Simulation summary

Ni3B (R-3c); SCAN (remark: doubtful: it includes the strain energy of another functional's geometry); energy of formation: -0.06 eV per atom [experiment: Ni3B (orthorhombic, Pnma): formation enthalpy = -88.9 kJ/mol, or -0.23 eV/atom (298 K)]
tetragonal Sr3ZnN2O (P4/mmm); LAK (remark: doubtful: it includes the strain energy of another functional's geometry); energy of formation: -1.36 eV per atom
Ba4MgCd (P4/mmm); LAK (remark: doubtful: it includes the strain energy of another functional's geometry); energy of formation: -0.14 eV per atom
AuIn2 (I4/mcm); HSE; energy of formation: -0.18 eV per atom [experiment: AuIn2 (Fm-3m): formation enthalpy = -18 kcal/mol (298.15 K)]
rhombohedral HfNbSiN (R3m); MACE-MPA-0 (machine-learned potential); energy of formation: -0.92 eV per atom
tetragonal CaPd2Sn (P4/mmm); r2SCAN+SOC; energy of formation: -0.65 eV per atom
orthorhombic Cd4HgSe2Te3 (Imm2); AM05; energy of formation: -0.40 eV per atom
hexagonal AgCu2Al (P-6m2); RPA@r2SCAN; energy of formation: -0.04 eV per atom